Within r²SCAN, cubic Nb₆AuIn in Pm-3 is found to have a total magnetic moment per atom of 0.00 μ_B/atom.

Within r²SCAN, cubic Fe₄Co₄Al₅Si₃ in P-43m is found to have a total magnetic moment per atom of 0.00 μ_B/atom.